Simulation summary

* amorphous InGaZnO4 quenched at 3 K/ps, O atom (bonded to 3 In and 1 Ga at 1.97 to 2.31 Å), pristine structure from quench run 2: r2SCAN (remark: such values missed their lab check; a learned potential made the glass) ¹⁷O NMR quadrupolar coupling parameter C_Q -2.26 MHz, asymmetry parameter of the nuclear quadrupole interaction 0.53
* HfZrO4 (Pc), interstitial Ga, an ordered alloy, in the lowest form on its migration path: HSE06 (remark: a rival form or path lies close; not checked against measurements) V_rel (q = +1, E_F = VBM) 13.5 Å3, relaxation volume of the defect with charge +1, electron chemical potential at the CBM 15.2 Å3
* the reaction CH3N(CH)CH2CN(CH3)CH3* → CH3N(C)CH2CN(CH3)CH3* + H* on Ni(111): optB88-vdW//rev-vdW-DF2 (remark: the same calculation in rev-vdW-DF2 missed its lab check) activation energy from the adsorbed reactant 0.36 eV
* monoclinic HfO2 (P21/c), Hf self-interstitial, N↑ − N↓ equivalent to 1 μB at q = +1 and 0 μB at q = 0, higher-lying local minimum at q = 0: r2SCAN (remark: such energies were too low in their lab check) Franck-Condon photoionization energy for electron release from charge 0 1.45 eV
* rutile TiO2 with 1 La for Ti and 1 F for O in 16 formula units, lowest arrangement found, stress-free, space group Cm, the ideal rutile cell's axes a ≤ b: LDA (remark: the same calculation in PBEsol on the r2SCAN+rVV10 structure missed its lab check; the rutile cell is partly reconstructed; the rutile cell can't hold a distortion that may lower it) aa component of the electronic dielectric tensor 6.79, b-axis optical permittivity 6.88, ε_∞ (E ∥ c) 7.90
* fcc Cu(110) with 8.3 × 10¹⁴ O atoms/cm², randomly deposited and annealed, ensemble average over 2 supercells, each 108 Å² in surface area: PBEsol + Boltzmann transport (remark: the same calculation in r2SCAN missed its lab check) diffuse scattering fraction 1 - p (0 for specular scattering) 0.425, direction-averaged (ρ − ρ_bulk)·d per surface of a thick film 5.57 μΩ cm nm, (ρ − ρ_bulk)·d per surface of a thick film, current parallel to [1-10] 5.05 μΩ cm nm, (ρ − ρ_bulk)·d per surface of a thick film, current parallel to [001] 6.09 μΩ cm nm
* amorphous In-Ga-Zn oxide (In:Ga:Zn = 5:1:6), O atom (bonded to 4 Zn; 2.61 Å from the defect) at an O vacancy (charge +2; the missing O was bonded to 1 In, 1 Ga and 2 Zn; nearest metals Zn at 2.0 Å, Ga at 2.1 Å, In at 2.3 Å, Zn at 2.8 Å and Zn at 3.0 Å): r2SCAN (remark: such values missed their lab check; a learned potential made the glass) ¹⁷O NMR quadrupolar coupling parameter C_Q -2.06 MHz, asymmetry parameter of the nuclear quadrupole interaction 0.86
* amorphous In-Ga-Zn-O (In:Ga:Zn = 1:1:2), O atom (bonded to 1 In and 2 Zn at 1.95 to 2.05 Å), pristine structure from quench run 6: HSE06 on r2SCAN geometries (remark: such values missed their lab check; a learned potential made the glass) ¹⁷O NMR quadrupolar coupling parameter C_Q 5.82 MHz
* SiClF3(a) → SiF3(a) + Cl(a) on the Si-terminated (111) face of TiSi2, Strukturbericht C54: r2SCAN+rVV10//rev-vdW-DF2 (remark: not checked against measurements) ΔE_rxn (species adsorbed separately) -0.40 eV
* In2O3 in the amorphous state, O atom (bonded to 3 In; 3.82 Å from the defect) at an O vacancy (charge 0; the missing O was bonded to 3 In; nearest metals In at 1.7 Å, In at 2.1 Å, In at 2.3 Å, In at 3.3 Å and In at 4.0 Å): r2SCAN (remark: not checked against measurements; a learned potential made the glass; the structure isn't a minimum in HSE06; it may ionize in a larger cell; with the core hole its sign may differ) initial-state O 1s core-level binding energy shift relative to the O average in the defect-free film 0.07 eV, ΔE_B(O 1s, initial state) with respect to the same site in the defect-free cell 0.16 eV
* Li and Ta co-doped wurtzite AlN (4.17% and 4.17% of cation sites, respectively), fully relaxed, single Al44Li2Ta2N48 SQS: r2SCAN static k value perpendicular to the c-axis at fixed strain 8.22, c-axis static dielectric constant, strain-clamped 10.30
* an isolated pair of neutral H and Ga atoms, lowest electronic state found, classical scattering by the repulsive part of the potential, by centre-of-mass energy: scalar-relativistic CCSD(T) (remark: not checked against measurements) diffusion cross section at 100 eV 0.805 Å², diffusion cross section at 300 eV 0.358 Å², diffusion cross section at 1000 eV 0.130 Å², diffusion cross section at 3000 eV 0.0403 Å²
* O vacancy near the interface of Hf0.5Zr0.5O2/SiO2 on Si(001), in amorphous SiO2, 0.1 Å from interface 1 with the upper Si(001) face, site coordinated by 2 Si: HSE06 (remark: one site in one model; shallow levels aren't counted) stable charge state throughout the Si band gap 0.00 e
* low quartz (O2Si), As–S complex (As(Si)–S(O)), charge state -1: r2SCAN (remark: such values missed their lab check; the frozen core may make Si's shifts 10 to 20% too large) initial-state Si 2p BE shift vs. pristine bulk (one atom, 2.7 Å from defect center) -0.92 eV, initial-state Si 2p BE shift vs. pristine bulk (one atom, 3.1 Å from defect center) -1.54 eV, initial-state Si 2p BE shift vs. pristine bulk (one atom, 3.3 Å from defect center) -1.01 eV, initial-state Si 2p BE shift vs. pristine bulk (one atom, 3.7 Å from defect center) -1.39 eV, initial-state Si 2p BE shift vs. pristine bulk (one atom, 4.0 Å from defect center) -0.73 eV
* PbBr⁻ + Br dissociation channel of electron attachment to an isolated PbBr2 molecule: PBE0-D3(BJ)//ωB97X-D3(BJ) (remark: not checked against measurements) thermochemical onset at 0 K 1.63 eV
* SO2Cl2 adsorbed on hydroxylated α-Al2O3(0001), with 15.3 bridging OH per nm², coverage 0.73 per nm², intact: r2SCAN+rVV10 net QTAIM charge of the adsorbate -0.01 e, adsorption-induced vacuum level shift -0.19 eV
* wurtzite GaN with Mg on 4.17% of the cation sites and Hf on 4.17% of the cation sites, stress-free, one quasi-random Ga44Mg2Hf2N48 cell: PBEsol (remark: the same calculation in r2SCAN+rVV10 missed its lab check) ion-clamped dielectric constant perpendicular to c 5.89, high-frequency relative permittivity ε_∞ along c 6.10
* scission of surface-bound Al(CH3)3Cl into surface-bound Al(CH3)2Cl and CH3 on the Al/Sc termination of Al3Sc(111): r2SCAN+rVV10//rev-vdW-DF2 (remark: the same calculation in rev-vdW-DF2 missed its lab check; an adsorbate has partly split) activation energy from the adsorbed reactant 0.49 eV
* SiOₓ (amorphous, x = 1.5, cell formula Si44O66), reaction Si-Si + HF → Si-F + H-Si of one molecule with one Si-Si bond, 3 typical bonds, averaged: r2SCAN+rVV10 (remark: barely checked against measurements; the glass is a bond-switching model; probably about 0.2 eV too low, to judge by coupled cluster on molecules; at some sites a higher saddle may lie on the way) barrier height ΔE‡ relative to the infinitely separated molecule and glass 1.18 eV, E_TS − E(lowest state of the molecule beside the bond) 1.28 eV
* hydrogenated amorphous silicon carbide (SiC:H) with 42% H (modelled as Si40C44H60), reaction Si-CH3 + H2 → Si-H + CH4 of one molecule with one Si-CH3 bond, at the bond with the lowest transition state found: r2SCAN+rVV10 (remark: barely checked against measurements; the glass is a bond-switching model; probably about 0.2 eV too low, to judge by coupled cluster on molecules) E_TS − E(lowest state of the molecule beside the bond) 2.05 eV
* bare Si0.5Ge0.5(100), with buckled dimers (p(2×2)), C atom (bonded to O and 2 C, and to Ge of the surface) of intact adsorbed hexafluoroacetylacetone (enol), coverage 0.82 per nm²: r2SCAN ΔSCF on r2SCAN+rVV10 geometries (remark: its lab check passed, but had no case like this; one random arrangement of the alloy) E_B(C 1s) (adsorbate-free surface E_vac = 0, calibrated to one experimental line) 291.25 eV
* O-vacancy defect near the interface of an amorphous HfO2 film on amorphous SiO2, 5.5 Å into the amorphous HfO2 from interface 1, total charge +1, reaction: H in the O vacancy → the vacancy + H on a nearby anion: HSE06 (remark: one path at one site in one model; the products have a lower arrangement; not checked against measurements) barrier height for the reverse reaction 0.12 eV, reaction energy ΔE_r (E_FS − E_IS) 2.73 eV
* loss of one H atom from adsorbed CH3CH(CH3)NC(CH3)NC(CH3)CH3 to the Al/Ni-terminated NiAl(110) surface, leaving CH3CH(CH3)NC(CH3)NC(CH2)CH3* and H*: optB88-vdW//rev-vdW-DF2 (remark: the same calculation in rev-vdW-DF2 missed its lab check) activation energy from the adsorbed reactant 0.86 eV, transition-state energy referenced to the vapor-phase reactant -0.88 eV
* β-Si3N4 (P63/m), Zr on Si's site, neutral, 1e20 defects/cm³, averaged over directions: HSE06 (partly with r2SCAN force constants) + T-matrix and Boltzmann transport (remark: the same calculation in r2SCAN missed its lab check; may not be converged in the phonon mesh; this method makes the pure crystal's conductivity far too high) 1/κ_defective − 1/κ_pristine at 300 K 9.9 m K/kW
* hydrogen-passivated silicon (110) surface, neutral Al atom on Si's site, lateral cell size 1.25 nm²: HSE06-D3(BJ)//r2SCAN+rVV10 (remark: its electronic state is in doubt; its k-points omit Γ, so the gap may be too wide) calculated gap of the thin slab with its surface states (with Al in the sixth atomic layer) 0.13 eV, highest occupied level of the slab (with Al in the sixth atomic layer, relative to vacuum) -5.10 eV, lowest unoccupied level of the slab (with Al in the sixth atomic layer, relative to vacuum) -4.97 eV
* ZrHF2 → ZrHF + F (gas phase): PBE0-D3(BJ)//ωB97X-D3(BJ) (remark: not checked against measurements) bond strength (BDE, 0 K) 6.76 eV
* gas-phase oxidative addition MoCp(CO)(NO) + CH3OH → MoH(CH3O)Cp(CO)(NO): ωB97M-V//ωB97X-D3(BJ) (ωB97X-V for some structures) (remark: this method missed its lab check on activation energies) enthalpy barrier at 298 K with respect to the free reactants on the singlet potential energy surface -1.2 kJ mol⁻¹
* perovskite-structured LaScO3, film orientation (110), biaxial strain -2%, space group Pnma (No. 62), pseudocubic frame with a ≤ b: PBEsol (remark: the same calculation in PBEsol on the r2SCAN+rVV10 structure missed its lab check) aa component of the electronic dielectric tensor 5.13, b-axis optical permittivity 5.13, ε_∞ (E ∥ c) 4.99
* reaction Si(CH3)(OC(CH3)(CHC(CH3)(O)))* → acac* + SiCH3* on Ru(0001), acac: acetylacetonate: rev-vdW-DF2 (remark: not checked against measurements) ΔE_rxn (species adsorbed separately) -0.06 eV
* cubic Rh (Fm-3m), under [210] uniaxial tensile stress: r2SCAN shortest Rh–Rh bond length at peak stress among bonds present in the unstrained crystal 2.65 angstrom, largest separation of initially neighboring rhodium atoms at the highest stress reached 2.93 angstrom
* phosphosilicate glass with one P to eight Si (modelled as Si32P4O74), reaction Si-O + H2 → Si-H + H-O of one molecule with one Si-O bond, at one 1.62 Å bond picked as typical, with the attacked Si bonded to 4 O, and the leaving O to 2 Si at an angle of 148° to the bond: rev-vdW-DF2 on r2SCAN+rVV10 geometries (remark: not checked against measurements; the glass is a bond-switching model) E(pre-reaction complex) − E(empty glass) − E(free molecule) 0.12 eV
* an isolated pair of neutral Ni and Rb atoms, lowest electronic state found, relative to the separate atoms: scalar-relativistic r2SCAN (remark: not checked against measurements) interaction energy ΔE_int at 2 Å 0.148 eV, interaction energy ΔE_int at 2.2 Å -0.419 eV, interaction energy ΔE_int at 2.4 Å -0.991 eV